Relaxed structures from a DFT study of the aqueous oxidation of the Si-H bond of Si(OH)3-H by H2SO5; 3 further explicit waters, its parts already together, multistep oxidation

They can include metastable forms and fragments. Learned potentials proposed many of the starting structures.

The reactants' complex (12 H, 11 O, 1 S and 1 Si atoms, singlet), relaxed in B3LYP-D4 in a continuum of water:
25
pbc="F F F"
O 0.337 1.327 -1.729
Si 1.28 0.103 -2.278
O 0.34 -1.14 -2.763
O 2.267 -0.297 -1.004
H 2.076 0.503 -3.444
O -2.318 0.909 -1.349
O -2.213 0.56 0.041
S -2.278 -1.101 0.232
O -3.56 -1.513 -0.29
O -1.13 -1.633 -0.484
O -2.146 -1.154 1.681
O 0.073 2.116 0.856
O 0.416 -1.588 2.634
O 1.735 0.252 1.517
H 0.447 1.738 -0.838
H -0.309 -1.454 -2.095
H 2.964 -0.961 -1.132
H -1.364 1.073 -1.588
H 1.091 1.025 1.373
H 0.042 2.996 1.264
H -0.839 1.765 0.859
H -0.523 -1.466 2.362
H 0.424 -1.499 3.601
H 1.204 -0.517 1.984
H 1.986 -0.044 0.589

The products' complex (12 H, 11 O, 1 S and 1 Si atoms, singlet), relaxed in B3LYP-D4 in a continuum of water:
25
pbc="F F F"
O 1.277 -0.002 1.017
Si 1.874 -0.296 -0.478
O 3.207 0.644 -0.537
O 0.815 0.106 -1.665
H 2.364 -2.302 -1.443
O 2.159 -1.898 -0.586
O 0.278 2.416 1.472
S -0.831 2.733 0.373
O -1.947 1.808 0.629
O -0.211 2.491 -0.933
O -1.176 4.116 0.617
O -0.475 -1.77 2.058
O -1.394 -1.476 -1.915
O -2.208 -0.758 0.364
H 0.671 -0.669 1.433
H 3.6 0.863 -1.395
H 0.394 0.995 -1.545
H 0.662 1.496 1.348
H -0.573 -0.929 -1.985
H -0.695 -1.669 2.999
H -0.254 -2.709 1.938
H -1.97 -1.186 -2.64
H -1.911 -1.058 -0.591
H -1.587 -1.191 1.03
H -2.069 0.243 0.437

The products' complex (12 H, 11 O, 1 S and 1 Si atoms, singlet), relaxed in B3LYP-D4 in a continuum of water:
25
pbc="F F F"
O -1.253 1.579 1.169
Si -1.361 0.053 1.688
O -2.759 -0.138 2.503
O -1.215 -0.934 0.376
H 1.811 0.842 -0.379
O 2.25 -0.056 -0.551
O 0.731 -0.986 -2.479
S -0.411 -0.233 -3.026
O -1.691 -0.726 -2.218
O -0.72 -0.563 -4.4
O -0.282 1.206 -2.776
O 0.815 2.108 -0.459
O 2.148 -1.407 1.581
O -0.161 -0.436 2.696
H -0.488 1.843 0.593
H -3.581 0.226 2.139
H -1.094 -1.887 0.514
H 1.687 -0.475 -1.278
H -1.519 -0.736 -1.229
H 1.211 2.993 -0.499
H 0.42 1.929 -1.35
H 2.04 -2.357 1.415
H 2.188 -0.637 0.314
H 1.331 -1.127 2.06
H -0.101 -0.081 3.596

An intermediate (12 H, 11 O, 1 S and 1 Si atoms, singlet), relaxed in B3LYP-D4 in a continuum of water:
25
pbc="F F F"
O 1.043 -1.864 0.074
Si -0.495 -1.269 0.16
O -1.19 -3.038 0.03
O -1.268 -0.977 -1.277
H -1.189 -1.177 1.459
O -0.033 0.471 0.494
O 0.652 1.121 -0.611
S 2.207 1.515 -0.174
O 2.851 0.256 0.168
O 2.094 2.421 0.961
O 2.646 2.125 -1.409
O -0.534 -4.441 -2.047
O 0.03 4.17 1.372
O -1.625 2.325 1.215
H 1.76 -1.2 0.143
H -0.929 -3.591 -0.785
H -1.144 -0.094 -1.653
H -0.06 4.812 0.648
H -1.054 -3.599 0.813
H -1.018 -4.146 -2.836
H 0.403 -4.311 -2.269
H -2.003 2.143 2.094
H 0.857 3.665 1.183
H -0.966 3.163 1.295
H -1.035 1.521 0.952
